Simulation summary

| Compound | Symmetry | Method | Birefringence at 589 nm, if that lies below the direct gap | Refractive index at 589 nm, if that lies below the direct gap |
|---|---|---|---|---|
| F9Hg6PTe4 | I4/m | r2SCAN with independent particles and HSE06's gap, at 589 nm | 0.077 | 2.43 |
| Cl6Cs2Se | Fm-3m | r2SCAN+rVV10 with independent particles and HSE06's gap, at 589 nm | 0.000 | 2.18 |
| BrCl4Cs | I4/mcm | r2SCAN+rVV10 with independent particles and HSE06's gap, at 589 nm | 0.326 | 2.08 |
| CsF3 | I4/mcm | r2SCAN with independent particles and HSE06's gap, at 589 nm | 0.515 | 1.77 |
| Cl4F6Si3 | P-1 | r2SCAN+rVV10 with independent particles and HSE06's gap, at 589 nm | 0.194 | 1.61 |
| O3Rb4Te2 | P3m1 | r2SCAN with independent particles and HSE06's gap, at 589 nm | 0.081 | 1.99 |
| ClI | P2_1/c | r2SCAN+rVV10 with independent particles and HSE06's gap, at 589 nm | 0.773 | 2.58 |
| O4Sn3 | P2_1/c | r2SCAN with independent particles and HSE06's gap, at 589 nm | 0.133 | 2.42 |
| K4Se4Ti | Pnma | r2SCAN+rVV10 with independent particles and HSE06's gap, at 589 nm | 0.024 | 2.18 |
| Hg6TaTe4F9 | P3m1 | r2SCAN with independent particles and HSE06's gap, at 589 nm | 0.048 | 2.48 |
| GaITe | Pmn2_1 | r2SCAN+rVV10 with independent particles and HSE06's gap, at 589 nm | 0.142 | 2.85 |
| F8Hg3Nb2O2 | Cm | r2SCAN+rVV10 with independent particles and HSE06's gap, at 589 nm | 3.447 | 3.41 |
| sulvanite-type Cu3S4Ta | - | r2SCAN+rVV10 with independent particles and HSE06's gap, at 589 nm | 0.000 | 2.66 |
| Cl2InOSc | Cmcm | r2SCAN+rVV10 with independent particles and HSE06's gap, at 589 nm | 0.112 | 2.20 |
| Ba2MgMoN4 | I-4 | r2SCAN with independent particles and HSE06's gap, at 589 nm | 0.185 | 2.58 |
| cubic perovskite CsF3Sn | - | r2SCAN+rVV10 with independent particles and HSE06's gap, at 589 nm | 0.000 | 2.09 |
| As2CdO6 | P-31m | r2SCAN with independent particles and HSE06's gap, at 589 nm | 0.053 | 1.93 |
| Cs2BaO2 | Pbcn | r2SCAN+rVV10 with independent particles and HSE06's gap, at 589 nm | 0.017 | 1.97 |
| Br3CsSn | Cmcm | r2SCAN+rVV10 with independent particles and HSE06's gap, at 589 nm | 0.510 | 2.36 |
| LiCa3NbN4 | C2/c | r2SCAN with independent particles and HSE06's gap, at 589 nm | 0.077 | 2.40 |
| F4NaNbO | Cc | r2SCAN+rVV10 with independent particles and HSE06's gap, at 589 nm | 0.194 | 1.62 |
| Rb2CdTiSe4 | Fddd | r2SCAN with independent particles and HSE06's gap, at 589 nm | 0.138 | 2.26 |
| Ca2GeS4 | Pnma | r2SCAN+rVV10 with independent particles and HSE06's gap, at 589 nm | 0.068 | 2.18 |
| Ba2GaS5Sb | Pnma | r2SCAN+rVV10 with independent particles and HSE06's gap, at 589 nm | 0.122 | 2.57 |